DFT results

H<sub>2</sub>InPO<sub>5</sub> (001) surface in P-1, 13.0 Å thick film by WC → computed smallest valence-to-conduction band gap at the same k-point 3.150 eV
SrPd<sub>3</sub>Si in P4/nmm, neutral strontium vacancy defect, pure-element reservoirs, 40-atom supercell by HSE06 (remark: doubtful: it includes the strain energy of another functional's geometry) → E<sub>f</sub> 4.20 eV
Ga<sub>5</sub>AlAs<sub>2</sub>Sb<sub>4</sub> in Pmm2, neutral hydrogen in an interstitial position, 24 atoms/cell by HSE06 → computed largest E<sub>g</sub> near the Fermi energy 0.568 eV, computed HOMO-LUMO gap 0.000 eV
hcp Au (11-20) surface in P6<sub>3</sub>/mmc, 8.6 Å thick film by HSE06 (remark: doubtful) → mean density of states in a window of roughly ±0.2 eV centred on E<sub>F</sub> 0.157 states/eV per atom
Ga<sub>3</sub>Al<sub>4</sub>P<sub>2</sub>As<sub>5</sub> in I-4m2, neutral phosphorus-on-gallium antisite defect (next to 2 As and 2 P), 28 atoms/cell by WC → computed HOMO-LUMO gap 0.000 eV
IrSbS (010) surface in Pca2<sub>1</sub>, 18.1 Å thick film by r2SCAN+rVV10 → CBM depth below vacuum 4.60 eV
Ni3ZnC in Pm-3m, B substituting for C, 1 in 8 by r2SCAN → unit cell dimension a 3.737 Å, ⟨d⟩ from the doped site to its 6 NNs 1.896 Å, per-atom volume change ΔV/V<sub>0</sub> 0.430 %
PdAu<sub>4</sub>In in C2/m by PBEsol → mean density of states in a window of roughly ±0.4 eV centred on E<sub>F</sub> 0.321 states/eV per atom
In<sub>3</sub>Ga<sub>2</sub>Al<sub>3</sub>P<sub>8</sub> in Pm, neutral native phosphorus interstitial, 32 atoms/cell by r2SCAN (remark: doubtful) → total spin moment per cell 1 μB, highest spin moment of any atom 0.188 μB
Cs<sub>4</sub>Ca<sub>2</sub>Cl<sub>4</sub>IBr<sub>3</sub> in Amm2 by PBEsol → enthalpy of formation -2.15 eV per atom
rock-salt PuTe (110) surface, 4.3 Å thick film by PBEsol+SOC → net spin moment 2.85 μB per atom
Pb<sub>5</sub>S<sub>2</sub>SeTe<sub>2</sub> (010) surface in C2/m, 4.4 Å thick film by r2SCAN → CBM depth below vacuum 3.18 eV
V6Mo2Mn in C2/m, (010) surface, 8.5 Å film by MS-B86bl (remark: doubtful: it includes the strain energy of another functional's geometry) → γ<sub>surf</sub> 2.80 J/m^2
Sr<sub>4</sub>S<sub>3</sub> (10-11) surface in R-3m, 3.6 Å thick film by PBEsol → E<sub>vac</sub> − E<sub>F</sub> 2.64 eV
Ti<sub>3</sub>GeO<sub>8</sub> in P2 by r2SCAN → unit cell dimension a 4.501 Å, length of lattice vector b 5.449 Å, lattice parameter c 4.866 Å
RhAgCu<sub>5</sub>Al in Pmm2 by PBEsol → volume 12.7 Å^3/atom